First-principles data

According to ωB97X-D3(BJ), the product complex of the gas-phase reaction Al(CH3CH(CH3)O)(CH3)2 + HOSiH2OSiH2OH → Al(OSiH2OSiH2OH)(CH3)2 + CH3CH(CH3)OH (singlet; second reactant: a molecular model of a pair of neighbouring silanols; surface modeled: silica) has an interatomic distance R(Al-O) for the bond cleaved during the reaction of 1.94 Å, a bond order (Mayer) of the Al–O bond broken on going from reactants to products of 0.54, an interatomic distance R(H-O) for the bond cleaved during the reaction of 3.06 Å, a bond order (Mayer) of the H–O bond broken on going from reactants to products of 0.00, an Al–O distance (bond formed in the reaction) of 1.75 Å and a bond order (Mayer) of the Al–O bond formed on going from reactants to products of 0.95. At the ωB97X-D3(BJ) level, the reactant complex of the gas-phase ligand exchange Ir(acac)(CO)2 + AlCl3 → IrCl(CO)2 + Al(acac)Cl2 (singlet; acac: acetylacetonate) shows an Al–O distance (bond formed in the reaction) of 1.87 Å and a bond order (Mayer) of the Al–O bond formed on going from reactants to products of 0.59. At the ωB97X-D3(BJ) level, gaseous AlOI (name: iodooxoaluminium) shows an Al–O distance of 1.592 Å, an Al–I distance of 2.399 Å and a bond angle ∠(I–Al–O) of 180 deg. At the ωB97X-D3(BJ) level, the gas-phase reaction Al(CH3CH(CH3)O)(CH3)2 + Si(OCH3)(OSiH3)3 → Al(CH3CH(CH3)O)(CH3O)(CH3) + Si(CH3)(OSiH3)3 (second reactant: a molecular model of a methoxy group; surface modeled: silica) shows a length of the newly formed Al–O bond in the first product of 1.69 Å, a Mayer bond order (MBO) of the newly formed Al–O bond in the first product of 1.16, a net atomic charge of Al in the first product by Hirshfeld partitioning of 0.64 e, a new Si–C bond length in the second product of 1.84 Å, a Si–C Mayer bond order in the second product (new bond) of 1.22 and a Hirshfeld charge q(Si) at the reaction site of product 2 of 0.57 e. According to ωB97X-D3(BJ), the gas-phase silylation Al(CH3CH(CH3)O)(CH3)2 + SiH4 → Al(SiH3)(CH3)2 + CH3CH(CH3)OH has a distance between the Al and O atoms of the reacting bond in the first reactant of 1.70 Å, a Mayer bond order of the reacting Al-O bond in the first reactant of 1.14, a Hirshfeld partial charge on the Al atom of the first reactant of 0.61 e, a r(H-Si) for the reacting bond of reactant 2 of 1.48 Å and a Mayer bond index for the H-Si bond that reacts in the second reactant of 0.96. At the ωB97X-D3(BJ) level, the gas-phase reaction Al(CH3)3 + Si(OH)2(OSiH3)2 → Al(OSi(OH)(OSiH3)2)(CH3)2 + CH4 (second reactant: a molecular model of a geminal silanol; surface modeled: silica) (remark: the new group bends back onto the metal, which a surface may not allow) shows a length of the newly formed Al–O bond in the first product of 1.73 Å, a Mayer bond order (MBO) of the newly formed Al–O bond in the first product of 1.01 and a net atomic charge of Al in the first product by Hirshfeld partitioning of 0.56 e. According to r²SCAN, interstitial O paired with Al substituting for Mo in Mo (molybdenum) (space group Im-3m) (supercell size: 108 sites) has an Al–O separation in the most stable configuration found of 1.77 Å. According to B3LYP-D4/C-PCM, the second intermediate in the aqueous cleavage of the Al-O bond of Al(OH)2(H2O)-OSi(OH)3 (a cluster model of a silicate of Al) by H2O2 (keeping its O-O bond) (3 further explicit waters, etchant at 1 mol/L, a path on which the metal first binds the new group; at this point: with the bond whole and a new group other than water on the metal) has an Al–O(leaving group) distance of 1.761 Å. According to B3LYP-D4/C-PCM, the second intermediate in the aqueous cleavage of the Al-O bond of Al(OH)F(H2O)-OAl(OH)2(H2O) (a cluster model of Al2O3) by H2O2 (keeping its O-O bond) (3 further explicit waters, etchant at 1 mol/L, a path on which the metal first binds the new group; at this point: with the bond whole and a new group other than water on the metal) has an Al–O(leaving group) distance of 1.898 Å. At the B3LYP-D4/C-PCM level, the second intermediate in the aqueous cleavage of the Al-O bond of Al(OH)2(H2O)-OSi(OH)3 (a cluster model of a silicate of Al) by NH3 (3 further explicit waters, etchant at 1 mol/L, a path on which the metal first binds the new group; at this point: with the bond whole and a new group other than water on the metal) shows an Al–O(leaving group) distance of 2.049 Å, a new Al–N bond length of 2.046 Å and a ∠(new ligand–central atom–leaving group) of 178 deg. According to B3LYP-D4/C-PCM, the second intermediate in the aqueous cleavage of the Al-O bond of Al(OH)2(H2O)-OSi(OH)3 (a cluster model of a silicate of Al) by HF2⁻ (3 further explicit waters, etchant at 1 mol/L, a path on which the metal first binds the new group; at this point: with the bond whole and a new group other than water on the metal) has an Al–O(leaving group) distance of 1.734 Å. According to B3LYP-D4/C-PCM, the third transition state for cleavage of the Al–O bond in the Al2O3 cluster model Al(OH)F(H2O)-OAl(OH)2(H2O) by HF2⁻ in aqueous solution (3 further explicit waters, etchant at 1 mol/L, a path on which the metal first binds the new group; at this point: Al-O breaks) has an Al–O(leaving group) distance of 2.878 Å and a magnitude of the imaginary vibrational frequency of 86 cm^-1. According to ωB97X-D3(BJ), the product complex of the gas-phase ligand exchange Cu(hfac)(vtms) + AlH3 → CuH(vtms) + AlH2(hfac) (singlet; hfac: hexafluoroacetylacetonate, vtms: vinyltrimethylsilane, SiC5H12) has an Al–O distance (bond formed in the reaction) of 1.88 Å and a bond order (Mayer) of the Al–O bond formed on going from reactants to products of 1.21. According to B3LYP-D4/C-PCM, the second intermediate in the aqueous cleavage of the Al-O bond of Al(OH)2(H2O)-OSi(OH)3 (a cluster model of a silicate of Al) by HF (3 further explicit waters, etchant at 1 mol/L, a path on which the metal first binds the new group; at this point: with the bond whole and a new group other than water on the metal) has an Al–O(leaving group) distance of 1.969 Å, a new Al–F bond length of 1.718 Å and a ∠(new ligand–central atom–leaving group) of 91 deg. At the B3LYP-D4/C-PCM level, the first transition state in the aqueous cleavage of the Al-O bond of Al(OH)2(H2O)-OSi(OH)3 (a cluster model of a silicate of Al) by F⁻ (3 further explicit waters, etchant at 1 mol/L, a path on which the metal first binds the new group; at this point: Al-F forms) shows an Al–O(leaving group) distance of 1.748 Å, a magnitude of the imaginary vibrational frequency of 101 cm^-1, a forming Al–F bond distance of 2.756 Å and an entering group–reaction centre–leaving group angle of 84 deg. At the B3LYP-D4/C-PCM level, the second intermediate in the aqueous cleavage of the Al-O bond of Al(OH)2(H2O)-OSi(OH)3 (a cluster model of a silicate of Al) by NH2OH (by its O) (3 further explicit waters, etchant at 1 mol/L, a path on which the metal first binds the new group; at this point: with the bond whole and a new group other than water on the metal) shows an Al–O(leaving group) distance of 2.040 Å. At the B3LYP-D4/C-PCM level, the third transition state in the aqueous cleavage of the Al-O bond of Al(OH)2(H2O)-OSi(OH)3 (a cluster model of a silicate of Al) by HF (3 further explicit waters, etchant at 1 mol/L, a path on which the metal first binds the new group; at this point: Al-O breaks) shows an Al–O(leaving group) distance of 2.518 Å and a magnitude of the imaginary vibrational frequency of 97 cm^-1. According to ωB97X-D3(BJ), the encounter complex for gas-phase conversion of Si(OCH3)4 and AlH3 into SiH(OCH3)3 and AlH2(CH3O) by ligand exchange (S = 0) has an Al–O distance (bond formed in the reaction) of 1.96 Å and a bond order (Mayer) of the Al–O bond formed on going from reactants to products of 0.45. According to ωB97X-D3(BJ), the transition state of the gas-phase ligand exchange Rh(hfac)(CO)2 + Al(CH3)3 → Rh(CH3)(CO)2 + Al(hfac)(CH3)2 (singlet path, step 1 of 2; hfac: hexafluoroacetylacetonate) has an Al–O distance (bond formed in the reaction) of 1.97 Å and a bond order (Mayer) of the Al–O bond formed on going from reactants to products of 0.35.